Calculated properties

| crystal | symmetry | case | method | remark | surface energy [J m-2] |
|---|---|---|---|---|---|
| tetragonal Zr4AuGe(101) | P4/mcc | 4.2-Å-thick slab | SCAN+rVV10 | doubtful: it includes the strain energy of another functional's geometry | 1.92 |
| CdSn3Se4 | P4/mmm | (110) surface, 5.9 Å film | HSE06 | doubtful: it includes the strain energy of another functional's geometry | 0.08 |
| rhombohedral PtPdNi2(11-20) | R3m | 5.3-Å-thick slab | PBEsol | - | 2.20 |
| HfIr2In | I4/mmm | (100) surface, 6.4 Å film | optB88-vdW | doubtful: it includes the strain energy of another functional's geometry | 2.05 |
| rhombohedral WSiC2(11-20) | R3m | 6.2-Å-thick slab | PET-OMat-S (machine-learned potential) | - | 1.94 |
| rhombohedral Ba2PtAl2(11-20) | R-3m | 8.6-Å-thick slab | PET-OMAD-S (machine-learned potential) | - | 0.62 |
| orthorhombic YbPdZn(001) | Pnma | 3.9-Å-thick slab | N12 | doubtful: it includes the strain energy of another functional's geometry | 1.08 |
| tetragonal MoIr8(100) | I4/mmm | 12.2-Å-thick slab | SG4 | doubtful: it includes the strain energy of another functional's geometry | 3.54 |
| In2CrTeO8 | Cmmm | (010) surface, 6.9 Å film | r2SCAN+rVV10 | doubtful: it includes the strain energy of another functional's geometry | 0.80 |
| tetragonal SrHF(100) | P4/nmm | 14.3-Å-thick slab | PBEsol+D3 | doubtful: it includes the strain energy of another functional's geometry | 0.71 |
| BaCrS3 | P63/mmc | (10-10) surface, 11.4 Å film | PBEsol | - | 0.33 |
| tetragonal RbMnSe2(100) | I-4m2 | 3.9-Å-thick slab | HSE06 | doubtful: it includes the strain energy of another functional's geometry | 0.34 |
| arsenopyrite-type FeAsSe(010) | - | 8.7-Å-thick slab | SevenNet-l3i5 (machine-learned potential) | - | 0.90 |
| monoclinic Cd5S2Se3(100) | C2 | 18.9-Å-thick slab | TM | doubtful: it includes the strain energy of another functional's geometry | 0.70 |
| rhombohedral BaCu4As2(10-10) | R-3m | 6.0-Å-thick slab | PBEsol | - | 0.90 |
| rhombohedral Al2B2P3Sb(11-20) | R3m | 7.3-Å-thick slab | LDA | doubtful: it includes the strain energy of another functional's geometry | 1.03 |
| tetragonal Ta4W(100) | I4/m | 10.9-Å-thick slab | HSE06 | doubtful: it includes the strain energy of another functional's geometry | 3.19 |
| orthorhombic Zr2AuC(100) | Cmcm | 8.1-Å-thick slab | HSE06 | doubtful: it includes the strain energy of another functional's geometry | 2.28 |
| hexagonal Bi3Se3O(0001) | P63/m | 12.1-Å-thick slab | r2SCAN+rVV10 | - | 0.32 |
| orthorhombic MoAl2(001) | Cmcm | 9.2-Å-thick slab | r2SCAN | - | 2.40 |
| hexagonal La3RhAg2In3(10-10) | P-62m | 13.0-Å-thick slab | HSE06 | doubtful: it includes the strain energy of another functional's geometry | 0.79 |
| alpha-B(10-11) | - | 4.0-Å-thick slab | HSE06 | doubtful: it includes the strain energy of another functional's geometry | 2.51 |
| orthorhombic Pd2In(010) | Pnma | 6.3-Å-thick slab | r2SCAN | - | 1.33 |
| orthorhombic Co6GaAl5(010) | Cmmm | 18.0-Å-thick slab | PBEsol | - | 2.36 |
| tetragonal Ca2Rh(101) | I4/mcm | 9.2-Å-thick slab | r2SCAN | - | 0.74 |
| monoclinic In2Te(110) | C2/m | 12.4-Å-thick slab | optB88-vdW | doubtful: it includes the strain energy of another functional's geometry | 0.38 |
| tetragonal BaIr8P4(110) | I4/m | 7.3-Å-thick slab | LDA | doubtful: it includes the strain energy of another functional's geometry | 2.51 |
| rhombohedral Ca4Ag2Ga(0001) | R-3m | 8.3-Å-thick slab | HISS | doubtful: it includes the strain energy of another functional's geometry | 0.42 |
| monoclinic TiAg2Cu3Al4(010) | Cm | 6.2-Å-thick slab | r2SCAN | - | 1.18 |
| hexagonal Hf3Ti3GeSi2(10-10) | P-62m | 6.0-Å-thick slab | HSE06 | doubtful: it includes the strain energy of another functional's geometry | 2.66 |
| orthorhombic Ta2Ni2GeSi(010) | Pmc21 | 21.2-Å-thick slab | r2SCAN | - | 2.56 |
| orthorhombic Sr2Ag(100) | Pnma | 8.8-Å-thick slab | PET-OMAD-S (machine-learned potential) | - | 0.37 |